Calculations on interstitial H (1.8 Å into the monoclinic HfO2(001) from the electrode's outer plane; nearest its centre are H at 0.0 Å, Ta at 1.9 Å and Hf at 2.0 Å) in a stack of monoclinic HfO₂(001) sandwiched between TaN(001) electrodes with PBEsol on r²SCAN geometries (remark: atoms' shifts narrowly missed their lab check; one small model of the interface; the stack has a lower, rebuilt form) yield an initial-state Ta 4f binding-energy shift caused by the defect (one atom 1.9 Å from the defect's centre) of -0.09 eV, an initial-state Hf 4f binding-energy shift caused by the defect (one atom 2.0 Å from the defect's centre) of 0.05 eV, an initial-state Hf 4f binding-energy shift caused by the defect (one atom 2.3 Å from the defect's centre) of 0.33 eV, an initial-state O 1s binding-energy shift caused by the defect (one atom 2.3 Å from the defect's centre) of 0.05 eV, an initial-state N 1s binding-energy shift caused by the defect (one atom 2.6 Å from the defect's centre) of 0.05 eV and an initial-state N 1s binding-energy shift caused by the defect (one atom 2.7 Å from the defect's centre) of -0.71 eV.

With PBEsol on r²SCAN geometries, we obtain for interstitial H (2.4 Å into the amorphous Ta2O5 from the electrode's outer plane; nearest its centre are H at 0.0 Å, O at 1.0 Å and O at 2.3 Å) in a stack of TiN(001)/a-Ta₂O₅/TiN(001) MIM structure with 5.2 added oxygen atoms per nm² (remark: atoms' shifts narrowly missed their lab check; one small model of the interface) an initial-state Ta 4f binding-energy shift caused by the defect (mean over 2 atoms 3.6 Å from the defect's centre) of 0.04 eV.